First-principles data

Task: estimate the TPSS result for tetragonal Mg₃BN₃ [P4/mmm] (+1.5% (001) biaxial strain).
Answer: energy relative to the unstrained cell 3.835 meV/atom and mean in-plane stress, positive in tension 3.787 GPa

Task: estimate the PBEsol+D3 result for Na2InGaH4 [Amm2] (+1.6% uniaxial strain along [001]).
Answer: energy relative to the unstrained cell 0.444 meV/atom and uniaxial stress, positive in tension 0.563 GPa

Task: estimate the r²SCAN result for monoclinic Mg₃ZnO₄ [C2/m] (+1.6% (010) biaxial strain).
Answer: energy relative to the unstrained cell 5.486 meV/atom and mean in-plane stress, positive in tension 5.936 GPa

Task: estimate the AM05 result for tetragonal Ag₅BrI₄ [I4/mmm] (+1% (110) biaxial strain).
Answer: energy relative to the unstrained cell 1.219 meV/atom and mean in-plane stress, positive in tension 0.700 GPa

Task: estimate the r²SCAN result for Li4Se3S [P3m1] (+5.4% shear strain between [0001] and [11-20]).
Answer: energy relative to the unstrained cell 1.195 meV/atom and shear stress 0.371 GPa

Q: What does MACE-MPA-0 (machine-learned potential) give for alpha-TeO2 [P41212] (+1.2% uniaxial strain along [100])?
A: The energy relative to the unstrained cell is 0.184 meV/atom and the uniaxial stress, positive in tension is 0.310 GPa.

Q: What does PET-OMat-S (machine-learned potential) give for tetragonal HfTiCu [I4mm] (under uniaxial strain of -1.5% in the [100] direction)?
A: The energy relative to the unstrained cell is 1.638 meV/atom and the uniaxial stress, positive in tension is -2.019 GPa.

Q: What does GGA-PBEsol give for Te [P3121] (+1% uniaxial strain along [0001], other dimensions held) (remark: doubtful: it relaxed to a cell whose proportions differ from the given one's by over 8%)?
A: The energy relative to the unstrained cell is 0.835 meV/atom and the uniaxial stress, positive in tension is 0.863 GPa.

Q: What does mBEEF give for Cs₂AgBiCl₆ double perovskite [Fm3̄m] (-1.6% (001) biaxial strain)?
A: The energy relative to the unstrained cell is 2.093 meV/atom and the mean in-plane stress, positive in tension is -0.610 GPa.

Q: What does r²SCAN give for monoclinic Mg₂Cd₄TeSSe₄ [C2/m] (-0.75% (001) biaxial strain)?
A: The energy relative to the unstrained cell is 0.964 meV/atom and the mean in-plane stress, positive in tension is -0.928 GPa.

Q: What does SevenNet-0 (machine-learned potential) give for rhombohedral ZnRhF₆ [R3̄] (+1.6% (0001) biaxial strain)?
A: The energy relative to the unstrained cell is 0.502 meV/atom and the mean in-plane stress, positive in tension is 0.337 GPa.

Task: estimate the r²SCAN result for cubic InN (-1.6% (001) biaxial strain).
Answer: energy relative to the unstrained cell 3.734 meV/atom and mean in-plane stress, positive in tension -2.325 GPa

Q: What does GGA-PBEsol give for Al2BAs3 [I-4m2] (-0.75% biaxial strain in the (001) plane)?
A: The energy relative to the unstrained cell is 1.010 meV/atom and the mean in-plane stress, positive in tension is -1.099 GPa.

Task: estimate the GGA-PBEsol result for rhombohedral In₂PAs [R3m] (+3% (0001) biaxial strain).
Answer: energy relative to the unstrained cell 17.70 meV/atom and mean in-plane stress, positive in tension 3.393 GPa

Q: What does GGA-PBEsol give for monoclinic ScGaN₂ [Cm] (under uniaxial strain of -2% in the [010] direction)?
A: The energy relative to the unstrained cell is 3.082 meV/atom and the uniaxial stress, positive in tension is -4.051 GPa.

Task: estimate the PET-OMat-S (machine-learned potential) result for orthorhombic Ag₃Sb [Pmmn] (+0.75% (010) biaxial strain).
Answer: energy relative to the unstrained cell 0.520 meV/atom and mean in-plane stress, positive in tension 0.586 GPa

Q: What does GGA-PBEsol give for wolframite-type ScTaO₄ [P2/c] (+0.75% (010) biaxial strain)?
A: The energy relative to the unstrained cell is 1.295 meV/atom and the mean in-plane stress, positive in tension is 2.390 GPa.

Q: What does rVV10 give for monoclinic SnPtS₂Se₂ [C2/m] (under uniaxial strain of -1.6% in the [001] direction)?
A: The energy relative to the unstrained cell is 2.086 meV/atom and the uniaxial stress, positive in tension is -1.737 GPa.

Task: estimate the GGA-PBEsol result for wurtzite InP [P6₃mc] (under uniaxial strain of +1.5% in the [11̄00] direction).
Answer: energy relative to the unstrained cell 1.538 meV/atom and uniaxial stress, positive in tension 1.325 GPa

Q: What does PET-MAD-S 1.6 (machine-learned potential) give for orthorhombic WPd₂ [Immm] (+3% (001) biaxial strain)?
A: The energy relative to the unstrained cell is 36.81 meV/atom and the mean in-plane stress, positive in tension is 12.52 GPa.

Task: estimate the r2SCAN+D4 result for rhombohedral InGa₃N₄ [R3m] (+2.25% [11̄00]/[112̄0] shear strain).
Answer: energy relative to the unstrained cell 2.029 meV/atom and shear stress 2.356 GPa

Task: estimate the rigid-ion Morse (force field) result for rhombohedral MgZnO₂ [R3̄m] (under uniaxial strain of +0.8% in the [0001] direction).
Answer: energy relative to the unstrained cell 0.526 meV/atom and uniaxial stress, positive in tension 2.274 GPa

Task: estimate the PET-OMAD-S (machine-learned potential) result for body-centered cubic Mo (+0.8% (111) biaxial strain).
Answer: energy relative to the unstrained cell 2.005 meV/atom and mean in-plane stress, positive in tension 2.621 GPa

Task: estimate the PET-OMAD-S (machine-learned potential) result for fergusonite LaNbO₄ [C2/c] (ε_biax = +2.4% in the (001) plane, all other strains zero).
Answer: energy relative to the unstrained cell 10.78 meV/atom and mean in-plane stress, positive in tension 4.166 GPa